- monoclinic SnCdAg<sub>2</sub>S<sub>4</sub> in No. 6: r²SCAN+rVV10 Ag 4d orbital occupancy per atom 9.8, E<sub>F</sub>-referenced center of mass of the occupied Ag 4d partial DOS -3.27 eV, Cd 4d orbital occupancy per atom 10, E<sub>F</sub>-referenced center of mass of the occupied Cd 4d partial DOS -8.08 eV, Sn 5s orbital occupancy per atom 1.2, E<sub>F</sub>-referenced center of mass of the occupied Sn 5s partial DOS -9.17 eV
- Nd3GaO6 in Cmc21: DFT (r2SCAN) stiffness matrix element C<sub>44</sub> 53.6 GPa, stiffness matrix element C<sub>55</sub> 45.4 GPa, stiffness matrix element C<sub>66</sub> 43.9 GPa
- trigonal IrRh<sub>2</sub>Mg<sub>6</sub> in No. 164: DFT (r2SCAN) absorption cross section per unit volume of a small sphere in water from 400 to 700 nm 22 μm²/μm³, absorption cross section per unit volume of a small sphere in water from 700 to 1350 nm 5.5 μm²/μm³
- monoclinic IrLiNa<sub>2</sub>O<sub>4</sub> in No. 10: DFT (r2SCAN) mean Na Bader volume 7.6 Å^3, mean Li Bader volume 3.0 Å^3, mean Ir Bader volume 11.9 Å^3, mean O Bader volume 13.6 Å^3
- hexagonal BiCuEu in No. 194: r²SCAN+rVV10 europium site moment 6.89 μB, bismuth site moment -0.04 μB
- Na3Bi2USe6 in C2/m: hybrid DFT (HSE06) calculated energy band gap 1.3 eV
- monoclinic Bi<sub>2</sub>In<sub>5</sub> in No. 12: r²SCAN+rVV10 ε″ (interband, 0.5 eV) 89, ε″ (interband, 0.75 eV) 70, ε″ (interband, 1 eV) 72, ε″ (interband, 1.25 eV) 56, ε″ (interband, 1.5 eV) 43, ε″ (interband, 2 eV) 29
- KCaDyCl6 in P-31c: r²SCAN+rVV10 in-plane (ab) hole effective mass 16 m₀, m<sub>h</sub>* (∥ c) 2.1 m₀
- CaCu2Sb2 in P4/nmm: DFT (r2SCAN) average interband ε₂ between 800 and 2500 nm 11
- monoclinic RhTa<sub>5</sub> in No. 12: DFT (r2SCAN) mean atomic volume 17 A^3/atom
- TiMnPd2 in I4/mmm: DFT (r2SCAN) V<sub>zz</sub> at the Ti nucleus 0.39 ×10²¹ V/m², asymmetry parameter η of the Ti EFG tensor 0.00, size of the Ti NMR quadrupolar coupling C<sub>Q</sub> 2.31 MHz, Ti NQR frequency ν<sub>NQR</sub> (highest line) 0.496 MHz, V<sub>zz</sub> at the Mn nucleus -0.89 ×10²¹ V/m², asymmetry parameter η of the Mn EFG tensor 0.00
- Ti2Ir3Pt3 in Pmmm: DFT (r2SCAN) ε″ (interband, 3 eV) 38, ε″ (interband, 5 eV) 7.7